DFT results

clean GaAs(001)-c(4×4)β, strained by +3.0% in its plane, neutral C atom on As's site, 1.35 nm² cell / HSE06-D3(BJ)//r2SCAN+rVV10 (remark: r2SCAN+rVV10 missed its lab check; its electronic state is in doubt; may include the trapping of the dopant's carrier) / E_seg, L8 → L4 (negative if favorable) -0.55 eV